Zn diffusion along the Σ5 (001) twist grain boundary in fcc Cu
functional: PBEsol
remark: the same calculation in r2SCAN missed its lab check
segregation energy from the energetically most favorable site in bulk copper (negative if exothermic): -0.13 eV